Simulation summary

rhombohedral Bi$_2$Te$_3$ (space group R-3m), +1.6% uniaxial strain along [0001] by rVV10 -> m$_e$* 0.09 m₀; vs expt.: unstrained Bi2Te3 (tetradymite, R-3m): electron mass 0.58 m_e (density-of-states)
Cu$_2$HgSiSTe$_3$ (space group Cm) by TASK -> m$_e$* 0.18 m₀
KMgAsO$_4$ (space group I-4) by HSE -> m$_e$* 0.50 m₀
C8H8ClNO6 (space group P-1), at 4 GPa by r2SCAN+D3(BJ) -> m$_e$* 2.00 m₀
RbCdCl$_2$Br (space group P4/mmm) by TASK -> m$_e$* 0.27 m₀
C6H18AlCl3N2 (space group Pnma), uniaxially strained by +2% along [100] by r2SCAN+D3(BJ) -> m$_e$* 1.15 m₀
ordered Mg$_{0.4}$Cd$_{0.4}$Zn$_{0.2}$Se (space group Cm) by GGA-PBEsol -> m$_e$* 0.12 m₀
BaAl2In2O7 (space group P63/m), at 4.5 GPa by r²SCAN -> m$_e$* 0.38 m₀
CaHfN$_2$O$_8$ (space group P-3) by HSE (remark: doubtful) -> m$_e$* 3.74 m₀
CS$_2$ (space group Pbcn) by r2SCAN+D3(BJ) (remark: doubtful) -> m$_e$* 1.36 m₀
Ba$_2$CaMoO$_6$ (space group C2/m) by GGA-PBEsol (remark: doubtful) -> m$_e$* 0.85 m₀
gamma-MgH$_2$ (space group Pbcn), +1.6% uniaxial strain along [010] by GGA-PBEsol -> m$_e$* 0.51 m₀
C4H5N3Te (space group P-1) by DFT-LDA (remark: doubtful) -> m$_e$* 1.77 m₀
MgSnC$_2$N$_4$ (space group R-3m) by GGA-PBEsol -> m$_e$* 0.60 m₀
AuNa2AsS4 (space group Pmn21) by GGA-PBEsol -> m$_e$* 0.87 m₀
Sr$_3$WO$_6$ (space group C2/m), +1% biaxial strain in the (010) plane by MS2 -> m$_e$* 0.96 m₀
GaAl$_2$P$_3$ (space group Cc), +1% uniaxial strain along [100] by GGA-PBEsol -> m$_e$* 0.34 m₀
Ge4SeTe3 (space group Pm) by rev-vdW-DF2 (remark: doubtful: the cells may differ in a second way, such as a distortion that only some of them made, so their differences needn't come from the stated change) -> m$_e$* 0.23 m₀
Na$_2$BeGeP$_2$ (space group P3m1) by DFT-LDA -> m$_e$* 0.37 m₀
SbGaS$_3$ (space group R3m) by r2SCAN+rVV10 -> m$_e$* 0.39 m₀
LiCuZnHfS$_4$ (space group P222), -2% uniaxial strain along [010] by r²SCAN -> m$_e$* 0.52 m₀
BeMg4Se5 (space group I-4) by PBEsol+D3(BJ) -> m$_e$* 0.19 m₀
ZnAl$_4$As$_4$S (space group R3m), -2.4% biaxial strain in the (0001) plane by HSE -> m$_e$* 0.33 m₀
RuAgF6 (space group R-3) by HLE17 (remark: doubtful) -> m$_e$* 5.23 m₀